{"formula": "Sc5Ge3", "sg": "P63/mcm", "case": "(0001) surface", "xc": "DFT-r2SCAN", "surface energy [J m⁻²]": 1.36}
{"formula": "Sr3Bi4O9", "sg": "Cc", "xc": "DFT-HSE06", "net magnetic moment μ [μB per atom]": 0.00}
{"formula": "Zr3Zn", "sg": "Pm-3m", "xc": "DFT-PBEsol", "compression modulus [GPa]": 103}
{"formula": "Ag4Cd4Ga3AlTe6Se6", "sg": "P1", "xc": "DFT-r2SCAN", "formation energy per atom [eV/atom]": -0.52}
{"formula": "Pd3PtHg4 (101)", "sg": "I4/mmm", "xc": "DFT-r2SCAN", "surface energy [J m⁻²]": 0.87}
{"formula": "TiRhPt6BeSi", "sg": "Imm2", "xc": "DFT-r2SCAN", "computed bandgap [eV]": 0.00}
{"formula": "Mn2TiO6", "sg": "P4_2/mnm", "case": "temperature: 300", "xc": "r2SCAN+U", "relative weight of four-phonon processes in the scattering of heat-conducting phonons at 300 K (r2SCAN+U Boltzmann transport) [%]": 3.9, "Λ50 (r2SCAN+U phonon BTE, 300 K) [nm]": 61.4}
{"formula": "ordered Sn0.5Ge0.5S", "sg": "P2_1/c", "xc": "DFT-HSE06", "computed bandgap [eV]": 1.51}